First-principles data

[r2SCAN+SOC] monoclinic F8Ga2Ti [C2/m], (010) face, slab thickness = 3.4 Å (remark: doubtful: it includes the strain energy of another functional's geometry): surface energy = 0.79 J/m²
[MS0] monoclinic Cs2Se4SrZn2 [C2/m], (010) face, slab thickness = 8.4 Å (remark: doubtful: it includes the strain energy of another functional's geometry): surface energy = 0.41 J/m²
[DFT-PBEsol] orthorhombic Cu2S2SeSi [Imm2], (010) face, slab thickness = 11.0 Å: surface energy = 0.37 J/m²
[r2SCAN+rVV10] Ag2CrGaF8 [Cmmm], (010) surface, 7.6 Å film (remark: doubtful: it includes the strain energy of another functional's geometry): surface energy = 0.21 J/m²